Simulation summary

r2SCAN+U gives the (101) surface of vanadium monoxide (Pmmn) a surface energy of 1.4 J/m².
r2SCAN+rVV10 gives the (001) surface of TlAgTe (thallium silver telluride) (Pnma) a surface energy of 0.5 J/m².
DFT-r2SCAN predicts that the (10-11) surface of Rh3Sn2Bi intermetallic (P6/mmm) (remark: perhaps lowered by a distortion) has a surface energy of 1.2 J/m².
DFT-r2SCAN predicts that the (061) surface of PtZn4 (Cm) has a surface energy of 1.2 J/m².
DFT-PBEsol predicts that the (100) surface of Pd2AgSi3Sb2P6 (I-42m) has a surface energy of 0.8 J/m².
r2SCAN+rVV10 gives the (001) surface of CsNa7Br2 (P4/mmm) a surface energy of 0.2 J/m².
DFT-r2SCAN gives the (010) surface of Tb6IrSe5 (terbium iridium selenide) (C2/m) a surface energy of 0.8 J/m².
DFT-r2SCAN predicts that the (104) surface of CaRh2As2 (I4/mmm) has a surface energy of 0.6 J/m².
DFT-r2SCAN gives the (0001) surface of HfTi2Nb4Mo intermetallic (R3m) a surface energy of 2.3 J/m².
DFT-r2SCAN gives the (104) surface of Os4AlSi3 (P4/mmm) a surface energy of 2.2 J/m².
DFT-r2SCAN gives the (131) surface of Mg5CdS6 (magnesium cadmium sulfide) (C2/m) a surface energy of 0.5 J/m².
DFT-r2SCAN gives the (101) surface of ordered Mg2.5Zn0.5Ga (I4/mcm) a surface energy of 0.7 J/m².
DFT-r2SCAN gives the (001) surface of InLaCaLi4Te2 (P4/nmm) a surface energy of 0.3 J/m².
DFT-r2SCAN gives the (101) surface of CdZnI4 (I41cd) (remark: may be polar) a surface energy of 0.1 J/m².
DFT-r2SCAN predicts that the (116) surface of Fe2Co7Al2B8 (I-4m2) has a surface energy of 2.3 J/m².
DFT-r2SCAN predicts that the (100) surface of MnFe intermetallic (Pm-3m) has a surface energy of 2.0 J/m².